Simulation summary

| Crystal | Space group | Theory | Result | experimental value |
|---|---|---|---|---|
| Cu2Ni3S4 | R3m | r2SCAN+rVV10 | D_calc 5.56 g/cm3; decomposition energy ΔEd (compound minus competing phases) 81 meV/atom; cohesive energy Ec 4.25 eV atom⁻¹; N(EF) 0.18 per eV per atom | - |
| α-SnO | P4/nmm, No. 129 | r2SCAN | D_calc 6.25 g/cm3; cohesive energy Ec 4.41 eV atom⁻¹ | density 6.446 g/cm³ (tetragonal, 273 K), cohesive energy 837.1 kJ/mol (standard enthalpy of atomisation at 298 K) |